Simulation summary

| compound | space group | theory | remark | formation energy from the elements [eV per atom] |
|---|---|---|---|---|
| Bi3SbTe6 | P21/m | r2SCAN meta-GGA | - | -0.20 |
| Ba2SrY3Ag3In3 | Imm2 | DFT (PBEsol) | - | -0.26 |
| Cd5HgS3Te2Se | Cm | optPBE-vdW | doubtful: it includes the strain energy of another functional's geometry | -0.50 |
| IrRh2Pt | R-3m | r2SCAN meta-GGA | - | -0.03 |
| Hf3Ti3Ge2Si | P-62m | vdW-DF3-opt2 | doubtful: it includes the strain energy of another functional's geometry | -0.75 |
| monoclinic lanthanum tantalate | - | DFT (PBEsol) | - | -3.30 |
| InAl4P4As | R3m | LAK | doubtful: it includes the strain energy of another functional's geometry | -0.64 |
| MoWTl2O8 | Immm | WC | doubtful: it includes the strain energy of another functional's geometry | -1.40 |
| La2Ni2Ga | Cmmm | DFT (PBEsol) | - | -0.44 |
| SrTaNO2 | I4cm | DFT (PBEsol) | - | -2.49 |
| Lu2PbCl2 | R-3m | rVV10 | - | -1.32 |
| AgAlSe2 | Pna21 | r2SCAN meta-GGA | - | -0.74 |